Calculated properties

HSE06 on r2SCAN geometries run on a-InGaZnO4 obtained at a quenching rate of 270 K ps⁻¹, Ga atom (bonded to 5 O at 1.82 to 2.15 Å), defect-free, melt-quenched sample 6 (remark: such values missed their lab check; a learned potential made the glass) finished: ⁷¹Ga quadrupole coupling C_Q (eQV_zz/h) = -18.1 MHz
r2SCAN ΔSCF on r2SCAN+rVV10 geometries run on Ir(111), with a quarter layer of O in fcc hollows (2×2), C atom (bonded to H, C and 2 Co, and to Ir of the surface) of intact adsorbed dicobalt hexacarbonyl tert-butylacetylene, coverage 0.98 per nm² (remark: its lab check passed, but had no case like this; at best metastable, as a reacted form is lower) finished: binding energy Eb of the carbon 1s level with respect to the Fermi energy after calibration to one experimental line = 284.36 eV
ωB97X-D3(BJ) run on gaseous RuO3(CH3O)(OH) (remark: a species has a lower, rearranged form) finished: dipole moment = 1.81 D
harmonic transition-state theory on rev-vdW-DF2 run on reaction Mo((CH3)3CN)2(N(CH3)2)(NH3)* → Mo((CH3)3CN)2(N(CH3)2)(NH2)* + H* on Mo/N-terminated β-Mo2N(001) (remark: this method missed its lab check on barriers; the program warned about an electronic state; only an estimate, as no saddle converged) finished: log₁₀ of the forward rate constant kf (s⁻¹) at 200 °C = 8.3, log₁₀ of the forward rate constant kf (s⁻¹) at 300 °C = 9.0, log₁₀ of the forward rate constant kf (s⁻¹) at 400 °C = 9.5, log₁₀(k_−1/s⁻¹), reverse step, per site with θ = 1 for each reacting adsorbate, T = 300 °C = -4.6
r2SCAN run on threefold-coordinated Si atom bonded to two N and one O, close to the Si2N2O/Si(001) interface, 3.5 Å into the amorphous Si2N2O from interface 1, total charge +1, reaction: among the atoms of Si-H + H on an anion, a step that breaks O-H and forms H-H (remark: one path at one site in one model; the H2 is bound to the site; the end was held apart, and is no minimum; not checked against measurements) finished: energy change of the reaction (products minus reactants) = 0.61 eV
ωB97M-V//ωB97X-D3(BJ) run on gaseous Ir(OAc)2, name: bis(acetato)iridium finished: Ir 5d AO contribution to the ionized MO (vertical ionization) = 79 %, Ir 6s AO contribution to the ionized MO (vertical ionization) = 12 %, C 2p AO contribution to the ionized MO (vertical ionization) = 4 %, rms radius of the hole orbital for vertical ionization = 1.3 Å
r2SCAN+rVV10 run on substrate-free HfO2 film 4 cation layers thick, cut parallel to the (110) plane of the non-polar Pbcn crystal, indexing cell 4.9 Å × 5.7 Å × 5.2 Å, H2O uptake of 3 per 39 Å² per side (remark: not checked against measurements) finished: bulk-referenced out-of-plane strain between cation planes 1 and 2 (labeled from the surface, two-face average) = -0.1 %, bulk-referenced out-of-plane strain between cation planes 2 and 3 (labeled from the surface, two-face average) = 0.1 %
RPBE run on TaLiO3 [R3c], structure type LiNbO3, tensile axis ∥ [10-10], other σij = 0 (remark: not checked against measurements) finished: engineering tensile strain at peak stress = 6.2 %
rev-vdW-DF2//r2SCAN+rVV10 run on CCl4 on α-cristobalite SiO2(101) with 4.9 single silanols per nm², non-dissociative adsorption, θ = 0.61 nm⁻² (remark: the same calculation in r2SCAN+rVV10 missed its lab check) finished: ΔE_ads (negative means binding) = -0.34 eV
r2SCAN+rVV10 run on polar Pca2_1 HfO2(001) slab between the (110) faces of two molybdenum electrodes shorted together, 6 cation planes thick, bcc Mo strained to fit the film, abrupt single-domain model, polarization counted from cubic fluorite, at the interface that the polarization points away from (remark: not checked against measurements) finished: interlayer spacing between the last cation layer of the film and the first electrode layer = 2.80 Å, rumpling of the electrode's first atomic plane = 0.27 Å, electrode Bader charge (half nearest the interface) = 3.17 e/nm², Bader atomic charge averaged over the film's outermost O atoms = -1.24 e, maximum protrusion of film oxygen beyond the film's outermost cations = 1.49 Å
ωB97M-V//ωB97X-D3(BJ) run on the gas-phase protolysis TiBr4 + CH3CH(CH3)OH → Ti(CH3CH(CH3)O)Br3 + HBr (remark: this method missed its lab check on transition metals' reaction enthalpies) finished: heat of reaction ΔH at 298 K = -33.0 kJ mol⁻¹, reaction Gibbs energy ΔrG at 100 °C and 1 bar = -30.2 kJ mol⁻¹, reaction Gibbs energy ΔrG at 200 °C and 1 bar = -28.8 kJ mol⁻¹, reaction Gibbs energy ΔrG at 300 °C and 1 bar = -27.5 kJ mol⁻¹, reaction Gibbs energy ΔrG at 400 °C and 1 bar = -26.2 kJ mol⁻¹
PBEsol + Boltzmann transport run on Cl-adsorbed fcc Rh(100), 1 Cl atom per simulation cell, surface cell area 116 Å² (remark: the same calculation in r2SCAN missed its lab check) finished: diffusivity of surface scattering, 1 - p (0 if perfectly specular) = 0.532, (ρ − ρ_bulk)·d per surface of a thick film = 3.57 μΩ cm nm, diffuse scattering cross section per defect = 17.5 Å², ρt (defective) − ρt (clean), scaled to an areal defect density of 1 nm⁻² = 1.17 μΩ cm nm
LDA run on (Na, Sc)-codoped w-ZnO with Na on 4.17% and Sc on 4.17% of cation sites, 0 GPa, one Zn44Na2Sc2O48 quasirandom supercell, spatially uniform +P to −P switching through P6_3/mmc (remark: not checked against measurements) finished: ferroelectric switching barrier = 92.7 meV per formula unit, ΔE between final and initial polarization states, E_final − E_initial, with dopants kept on their original sites = 3.2 meV per formula unit, Psp (half the switching charge along c) = 85.8 μC/cm²
r2SCAN+rVV10//rev-vdW-DF2 run on *AlCl2 → *AlCl + *Cl on the Al/Sc-terminated Al3Sc(111) facet (remark: the same calculation in rev-vdW-DF2 missed its lab check) finished: energy barrier for the surface reaction from the adsorbed initial state = 0.22 eV
B2GP-PLYP-D3(BJ)//ωB97X-D3(BJ) run on the gas-phase dissociative ionization e⁻ + GaH3 → GaH2⁺ + H + 2 e⁻ (remark: not checked against measurements) finished: 0 K thermochemical threshold energy = 10.31 eV
transition-state theory on r2SCAN+rVV10 run on pristine Ru(0001), reaction Ru(chd)(CO)3 → C9H7O3Ru* + H* (by C-H scission; Ru(chd)(CO)3 = tricarbonyl(1,3-cyclohexadiene)ruthenium) at a full inhibitor layer of butanethiol (bound by BuSH → C4H9S* + ½ H2; 5.7 per nm²), less one molecule per cell,, 10 Pa gas pressure, 1.57 nm² cell (remark: not checked against measurements; a product has no bond to the surface, and might desorb; an unconfirmed saddle; assumes that the H is carried off; with estimated vibrations) finished: lg(r_net / s⁻¹) per site, competing pathways excluded, T = 150 °C = -12.8, lg(r_net / s⁻¹) per site, competing pathways excluded, T = 250 °C = -11.1, lg(r_net / s⁻¹) per site, competing pathways excluded, T = 350 °C = -9.9
r2SCAN+rVV10 run on unsupported (111) nanosheet comprising 3 cationic layers of orthorhombic Pca21-Hf0.5Zr0.5O2, polar axis c, Hf and Zr in alternate planes, in-plane lattice relaxed, with areas as cut, bare (remark: not checked against measurements) finished: ΔE_bulk of the parent phase relative to the m-phase (P21/c) = 38.7 meV per cation, E_vac(P+ face) − E_vac(P− face) = -1.20 eV
HSE06 ΔSCF run on bilayer of a-ZrO2 on top of a-Al2O3, O atom (bonded to 3 Al at 1.85 to 1.99 Å; 3.4 Å from the defect's centre; 1.6 Å into the amorphous Al2O3 from the interface) at interstitial H (charge +1; 2.2 Å into the amorphous Al2O3 from the interface) in a stack (remark: atoms' shifts narrowly missed their lab check; one small model of the interface; includes a wider rearrangement of the stack) finished: O 1s core-level shift relative to the same atom in the defect-free structure = 0.09 eV
PBEsol run on Cu self-diffusion along the Σ7 (321)[-111] symmetric tilt grain boundary in fcc Cu (remark: the same calculation in r2SCAN missed its lab check) finished: sum of migration energy along [-111] and any defect formation energy = 0.95 eV, sum of migration energy along [1-45] and any defect formation energy = 0.95 eV, activation energy difference relative to bulk diffusion, along the easiest direction = -1.12 eV
r2SCAN+rVV10 run on polar orthorhombic (Pca21) Hf0.5Zr0.5O2 with N on 1.56% of the anion sites and F on 1.56% of the anion sites, fully relaxed Hf16Zr16O62NF supercell, one special quasi-random structure (remark: not checked against measurements) finished: polycrystalline bulk modulus in the Hill approximation = 222 GPa, GH = 114 GPa
transition-state theory on PBE0-D3(BJ) run on gas-phase reaction Hf(OiPr)4 + NH3 → Hf(NH2)(OiPr)3 + iPrOH (remark: not checked against measurements; the saddle lies below the separated products; the barrier from the reactants' complex may be much higher) finished: decadic logarithm of the rate per molecule (s⁻¹) at T = 200 °C with 100 Pa of the co-reactant = -3.3, decadic logarithm of the rate per molecule (s⁻¹) at T = 300 °C with 100 Pa of the co-reactant = -2.6, decadic logarithm of the rate per molecule (s⁻¹) at T = 400 °C with 100 Pa of the co-reactant = -2.0
ωB97M-V/SMD//B3LYP-D4 with 12 explicit outer waters run on Cu(C3H4N2)(OH)(aq) + C3H3N2⁻ = Cu(C3H3N2)2⁻ + H2O, ligand, in any protonation state: imidazole (remark: this method missed its lab check; the method's mean absolute error on like measurements is 1.8 log units) finished: log10 of the association constant at 25 °C = 4.4, standard Gibbs free energy change for the reaction at 25 °C = -25.3 kJ mol⁻¹
ωB97X-D3(BJ) run on gaseous GeH2F2⁻, doublet, anion of: difluorogermane finished: center-to-ligand Ge-H separation = 1.562 Å, center-to-ligand Ge-F separation = 1.907 Å, bond angle ∠(F–Ge–F) = 167 degrees, angle subtended at Ge by F and H = 94 degrees, bond angle ∠(H–Ge–H) = 110 degrees
a collision-limit estimate on ωB97M(2)//PBE0-D3(BJ) with Lindemann falloff run on the gas-phase reaction WOBr2 → WOBr + Br (remark: not checked against measurements; a ground state's spin is unsure) finished: log10(k_max / s⁻¹) at 300 °C in 100 Pa N2, with k_max an upper bound on the rate constant = -22.1